Computed values

- CrMoO₆ (space group P4/mmm): WC (remark: doubtful: it includes the strain energy of another functional's geometry) formation energy -1.56 eV atom⁻¹
- HfS₂O₆ (space group P3̄m1): optB88-vdW harmonic mean of the directional hole effective masses 1.562 m_e
- HgCd₇S₆Se₂ (space group P3m1): PBEsol+D3(BJ) harmonic mean of the directional hole effective masses 0.293 m_e
- C₂H₆N₁₀O₂ (space group P1̄): HSE06+D3 d_max from C to its first coordination shell 1.433 Å
- Ba₂Sr₂SiGeS₈ (space group Pm): DFT (r2SCAN) harmonic mean of the directional hole effective masses 0.815 m_e
- SnPbMg₂Se₂Te₂ (space group P3m1), -1% isotropic strain within the (0001) plane: DFT-PBEsol average volume per atom 30.4 Å^3/atom
- Zr₂Hf₂S₇Se (space group Cm): DFT (r2SCAN) theoretical smallest direct gap 0.710 eV
- InSbSe (space group Cm): DFT (LDA) theoretical band-gap energy 0.78 eV
- Zr₃PdNi₃As₄ (space group Pm): DFT-PBEsol theoretical band-gap energy 0.00 eV
- Ag₃SO₄F (space group P4̄3m): HSE06+BSE electron–hole binding energy of the lowest direct excitonic state 0.796 eV, 589 nm refractive index with excitonic contributions included 1.874
- Cd₂Hg₃ZnSe₆ (space group Cm), at p = 4 GPa: DFT-PBEsol average volume per atom 25.9 Å^3/atom
- Cu₇In (space group Fm3̄m): optB88-vdW theoretical band-gap energy 0.00 eV
- InGa₃Al₄N₈ (space group R3m): DFT-PBEsol effective mass of electrons 0.25 m_e
- Sr₂HfPt₄Ga₃ (space group P4̄m2): DFT (LDA) near-Fermi-level density of states (DOS, window half-width ≈ 0.2 eV) 0.523 states/eV per atom
- Cu2GaAlS4 (space group C2): DFT (r2SCAN) average volume per atom 18.5 Å^3/atom
- CsKLaBiS₄ (space group P2/m): mBEEF average volume per atom 30.7 Å^3/atom
- C6H18Si2S (space group C2/c): r2SCAN+D3(BJ) effective mass of electrons 0.53 m_e
- Y₂Pd₁₂BiAs (space group I4/mmm): DFT (r2SCAN) theoretical band-gap energy 0.00 eV
- PbTiSe₃ (space group Pm3̄m): DFT-PBEsol reflectivity R(λ = 589 nm) 52.33 %, refractive index n (λ = 589 nm) 2.615, extinction coefficient at 589 nm 2.979
- B20 MnSi (space group P213): DFT (LDA) magnetic moment 0.30 μ_B/atom; vs experiment: saturation moment per atom = 0.2 μB (below Curie temperature)
- Ru₂CoPtNi₂ (space group P4mm): PET-OMat-S (machine-learned potential) bulk modulus 219 GPa
- SiC (space group P3m1), +1% biaxial strain in the (11-20) plane: r2SCAN50 theoretical band-gap energy 5.11 eV; vs experiment: unstrained SiC (4H, P63mc): band gap = 3.23 eV (300 K)
- Mn₅Ni₆Si (space group Immm): BEEF-vdW magnetic moment 1.77 μ_B/atom
- YCrO3 (space group Pnma), +1.6% uniaxial strain along [100]: WC (remark: not the ground state) theoretical band-gap energy 1.05 eV
- TaNb₂Se₆H₃ (space group Cm), Cm chemical order, 33% hetero-pairs: PET-OMAD-S (machine-learned potential) (remark: doubtful: it includes the strain energy of another functional's geometry) formation energy -0.77 eV atom⁻¹
- RuCu₃Ga₅ (space group I4̄m2): DFT-PBEsol reflectivity R(λ = 589 nm) 65.99 %, refractive index n (λ = 589 nm) 3.445, extinction coefficient at 589 nm 4.556, refractive index n (λ = 193 nm) 0.870, extinction coefficient at 193 nm 2.166
- LiAgCrO4 (space group I-4), +3.6% uniaxial strain along [001]: RS-DDH theoretical band-gap energy 4.07 eV
- Hg₂BeSTe₂ (space group I4̄m2): DFT (r2SCAN) formation energy -0.27 eV atom⁻¹
- SrPbMgH₆ (space group P3m1), +2.4% shear deformation between [0001] and [11̄00]: HSE06+BSE reflectivity R(λ = 589 nm) 25.85 %, refractive index n (λ = 589 nm) 3.069
- Ti₃CrCN (space group Amm2), uud state: WC (remark: doubtful: it includes the strain energy of another functional's geometry) magnetic energy difference ΔE vs. the FM-start calculation -2.127 meV per Cr atom
- Zr₂MoSi₂ (space group P4/mbm): DFT (r2SCAN) formation energy -0.85 eV atom⁻¹
- Mg₃TaO₄ (space group Cmmm), constrained to the Mg₃VO₄ lattice: DFT (r2SCAN) average nearest-neighbor distance 2.066 Å, ⟨d⟩ from the Ta site to its 6 NNs 2.210 Å